Simulation summary

uncovered (111) face of iridium, surface Ir atom (bonded to 9 Ir, and to P of the adsorbate; 0.2 Å above the adsorbate-free surface's top heavy atom) beside intact adsorbed PCl3, coverage 0.98 per nm² by RPBE ΔSCF on r2SCAN+rVV10 geometries (remark: its lab check passed, but had no case like this; at best metastable, as a reacted form is lower) -> Ir 4f7/2 core-level binding energy (CLBE, Fermi-level reference, aligned to one measured peak) 60.82 eV, Ir 4f7/2 binding energy shift relative to the substrate peak 0.01 eV